Computed values

compound  case  functional  pair binding energy (E_F at midgap, energy released on pairing) [eV]  pair binding energy (E_F at the CBM, energy released on pairing) [eV]  pair binding energy (neutral pair from neutral constituents, energy released on pairing) [eV]
baddeleyite-type hafnium oxide  F_O–N_O center  HSE06 hybrid DFT  0.37  0.20  4.31